DFT results

Formula  Symmetry  Functional  Remark  Result
GeHfO4  P6_3mc  DFT-PBE  -  ⟨ε_∞⟩ 2.296; long-wavelength index of refraction (isotropic average) 1.515; optical anisotropy Δn (n_e − n_o) 0.002
Sr2PtTeO6  I4/m  RPBE  doubtful: the gap is so narrow that the bands may be crossed or inverted  calculated lowest direct band-gap energy E_dir 0.150 eV
GaInO3  R-3  optB86b-vdW  doubtful: it includes the strain energy of another functional's geometry  heat of formation -1.88 eV atom⁻¹
Bi3Sb5  R3m  SevenNet-l3i5 (machine-learned potential)  -  mean atomic volume 34.0 Å³/atom